Formula  Space group  Case  Theory  Result
Co4NbTi5  P4/mmm  -  r2SCAN meta-GGA  absorption of a small sphere in water (400 to 700 nm) 9.4 μm²/μm³; absorption of a small sphere in water (700 to 1350 nm) 5.4 μm²/μm³
InZnAg2Ca  Imm2  -  r2SCAN meta-GGA  absorption of a small sphere in water (400 to 700 nm) 28 μm²/μm³; absorption of a small sphere in water (700 to 1350 nm) 3.8 μm²/μm³
TlCu2AsBr6  R-3  -  r2SCAN+rVV10 shifted to the HSE06 gap  calculated onset above band gap 0.02 eV; onset of direct absorption at 10 per μm 2.69 eV; direct absorption at 589 nm 0.00 per μm; efficiency of an ideal solar cell 0.5 μm thick by direct absorption 11.0 %
(C6H4S4)(C6O2I4)  P-1  -  r2SCAN+rVV10  mean Bader basin volume (C) 10.0 Å³; mean Bader basin volume (H) 5.3 Å³; mean Bader basin volume (O) 16.6 Å³; mean Bader basin volume (S) 23.5 Å³; mean Bader basin volume (I) 41.4 Å³
MnBiSr2S5  Cmc21  -  r2SCAN meta-GGA  mean spins with what they induce (Mn) 4 μB
pyrochlore Mn2Hg2SF6  -  -  r2SCAN+U  mean Bader charge (Hg) 0.98 e; mean Bader charge (Mn) 1.65 e; mean Bader charge (S) -0.36 e; mean Bader charge (F) -0.82 e
Eu5(BO3)3F  Pnma  151Eu Mössbauer spectrum  r2SCAN meta-GGA  mean isomer shift against EuF3 -13.3 mm/s
YLa2CaS4  P2/m  -  r2SCAN meta-GGA  permittivity at 633 nm (ε1) -1.1; permittivity at 633 nm (ε2) 1.9
La2Ni2InAl  Cm  -  r2SCAN meta-GGA  volume 21.9 Å³/atom
C12H15ClN2O2S  P-1  -  r2SCAN+rVV10  energy above hull 194 meV/atom; cohesive energy 4.68 eV/atom; density 1.54 g/cm³
GaY8Te4Se3  R-3m  -  r2SCAN+rVV10  unscreened plasma energy of free electrons 2.73 eV; least unscreened plasma energy over polarisations 2.10 eV; lowest plasmon 15.94 eV; plasmonic quality −ε1/ε2 at 633 nm 0.01; sunlight absorbed by an opaque piece 55 %; daylight through a 10 nm film 57 %
C4H10N16O8  P-1  -  r2SCAN+rVV10  mean Bader charge (C) 1.45 e; mean Bader charge (H) 0.50 e; mean Bader charge (O) -0.52 e; mean Bader charge (N) -0.41 e